When Li1 Rb1 Te1 (#129) is calculated with PET-OMat-S (machine-learned potential), the elastic constant C44 is 8.48 GPa, the Poisson's ratio (Hill average) is 0.251, the longitudinal speed of sound in a polycrystal is 2.928 km/s, the transverse speed of sound in a polycrystal is 1.688 km/s and the elastic Debye temperature is 174.1 K. When Ir2 Rh1 Zn1 (#25) is calculated with WC, the calculated band gap is 0.00 eV. We ran DFT-LDA on La1 Sn1 Y2 (#123) and found that its volume is 27.7 Å³/atom. We ran GGA-PBEsol on Al3 Cu2 Ir1 Y3 (#189) and found that its energy of formation is -0.59 eV/atom.